DFT results

Li2HfF6 (space group P-31m), (10-10) surface, 4.3 Å film
functional: PBEsol
average nearest-neighbor distance: 1.938 Å
slab thickness between the outermost nuclei: 2.805 Å
shortest interatomic distance: 1.899 Å

α-molybdenum disilicide (001) surface, d_slab = 15.7 Å
functional: PBE
remark: doubtful: it includes the strain energy of another functional's geometry
surface formation energy: 2.34 J m⁻²

Mg2Sn2As3 (space group R3m), (11-20) surface, 6.1 Å film
functional: PBEsol
remark: doubtful: it includes the strain energy of another functional's geometry
surface formation energy: 0.61 J m⁻²

SnGe3AsS2Cl (space group Pm)
functional: LDA
calculated band gap E_g: 0.54 eV

ordered CdS0.5Se0.5 (space group P3m1, no. 156), Se_S^× defect (site 2 of 2), supercell size: 32 atoms, reference: pure elements
functional: SevenNet-0 (machine-learned potential)
energy of formation: 0.01 eV

α-Bi2O3 (space group P21/c), (010) surface, 12.1 Å film
functional: HSE06@PBE
calculated band gap E_g: 3.19 eV
measured: bulk Bi2O3 (P21/c): band gap 2.9 eV

TaNbMoCo9 (space group R3m)
functional: SevenNet-l3i5 (machine-learned potential)
Voigt–Reuss–Hill shear modulus: 62.94 GPa
Young's modulus (Voigt–Reuss–Hill average): 173.0 GPa
C11: 323.2 GPa
C12: 204.2 GPa
C13: 164.5 GPa
C33: 350.4 GPa

2H-tin disulfide, sheet, 5L
functional: rev-vdW-DF2
E_vac − E_VBM: 6.76 eV
measured: SnS2 (P-3m1): ionisation energy 6.44 eV (single crystal, 300 K, slight surface contamination, possible band bending, XPS)